{"compound": "aqueous conversion of [Fe(NO3)3(H2O)2] (pentagonal bipyramidal, sextet, ligand bound by 5 O) to [Fe(NO3)3(H2O)3] (pentagonal bipyramidal, sextet, ligand bound by 4 O)", "system": "balanced by liquid water; ligand, in any protonation state: nitrate", "method": "PBE0-D3(BJ)/SMD//B3LYP-D4 with no outer waters", "remark": "not checked against measurements", "standard Gibbs free energy change at 25 °C [kJ/mol]": 16.9}
{"compound": "free-standing (112) slab of tetragonal (P42/nmc) Hf₀.₅Zr₀.₅O₂ with 8 cation layers", "system": "indexed on a 3.6 × 3.6 × 5.2 Å cell, Hf and Zr in alternate planes, with 3 × (O added as a peroxide) on each face per 37 Å² cell", "method": "r2SCAN on r2SCAN+rVV10 geometries", "remark": "not checked against measurements; it may have no barrier to the lower form; rough, as the bare film leaves this phase; only metastable", "oxygen adsorption energy E_ads per adatom in the peroxo configuration, with respect to the clean film and O₂ (exothermic if negative) [eV]": 0.487}
{"compound": "a regular Al-O bond near the interface of amorphous Al2O3 on amorphous In3GaZn2O8", "system": "2.8 Å into the amorphous Al2O3 from interface 2, total charge 0, reaction: among the atoms of Al-O + HF, a step that breaks O-Al, Al-O, Al-O and O-H and forms Al-O, Al-O and O-H", "method": "r2SCAN meta-GGA", "remark": "one path at one site in one model; an end point may not be fully relaxed; not checked against measurements", "energy difference between final and initial states, E_f − Ei [eV]": -0.40}
{"compound": "the gas-phase oxidative addition MoCl4 + H2O → MoH(OH)Cl4", "method": "ωB97X-D3(BJ)", "Hirshfeld atomic charge on molybdenum in reactant 1 [e]": 0.61, "r(O-H) for the reacting bond of reactant 2 [Å]": 0.96, "O–H Mayer bond order in the second reactant (reacting bond)": 1.00, "charge on the oxygen centre in the second reactant by Hirshfeld partitioning [e]": -0.33}
{"compound": "Co(CH₃N(CH₂)CH₂CH₂N(CH₃)CH₃)Cl₂(ad) → CoCl₂(ad) + CH₃N(CH₂)CH₂CH₂N(CH₃)CH₃(ad) on CoAl(110) (Al/Co termination)", "method": "r2SCAN+rVV10//rev-vdW-DF2", "remark": "this method puts whole depositions too far uphill; the energy of spin polarization is rev-vdW-DF2's; the slab's lower magnetic state isn't used", "reaction energy for separately adsorbed reactants and products [eV]": 0.01}
{"compound": "CuAu-type In₀.₅Ga₀.₅As", "system": "diffusion of the N_As-V_As complex, an ordered alloy, path: the lowest for long-range travel along one line, charge +1", "method": "DFT (PBEsol)", "remark": "a rival form or path lies close; not checked against measurements", "activation volume for migration (positive when the barrier increases with pressure) [Å³]": 8.4, "dE_m/dε for in-plane biaxial strain, (001) plane (ε > 0 in tension) [meV/%]": 70, "lower limit over orientations of the change in hopping barrier per unit tensile strain, uniaxially stressed along [100] of the tetragonal cell [meV/%]": -61, "upper limit over orientations of the change in hopping barrier per unit tensile strain, uniaxially stressed along [100] of the tetragonal cell [meV/%]": 126}
{"compound": "single W adatom on 1.5% biaxially tensile-strained Ru(0001)", "method": "r2SCAN+rVV10", "shortest distance to an Ru atom at the transition state of the lowest-barrier hop [Å]": 2.26, "height above the topmost atom of the clean surface at the saddle point of the lowest-barrier hop [Å]": 1.64, "atoms-in-molecules (AIM) charge at the saddle point of the minimum-barrier hop [e]": 0.47, "size of the adatom's Hirshfeld spin moment at the activated state of the easiest hop [Bohr magnetons]": 0.00}
{"compound": "amorphous In-Ga-Zn-O (In:Ga:Zn = 1:3:6)", "system": "In atom (bonded to 4 O; to 5 O without the defect; 3.82 Å from the defect) at an O vacancy holding one H (charge -1; as H on metal; the missing O was bonded to 1 Ga and 2 Zn; nearest metals Ga at 1.5 Å, Zn at 1.7 Å, Zn at 1.8 Å, Zn at 2.7 Å and Ga at 3.3 Å)", "method": "HSE06 on r2SCAN geometries", "remark": "such values missed their lab check, which had only other elements; a learned potential made the glass; metals trap two of the electrons, and in HSE06 such forms are almost never as stable as charge +1", "¹¹⁵In quadrupolar coupling constant C_Q [MHz]": -299}